Calculated properties

α-quartz SiO2 (P3221), vacancy of O next to a vacancy of Si
functional: HSE
transition level above valence band (0/-1): 3.80 eV
transition level below conduction band (0/-1): 3.98 eV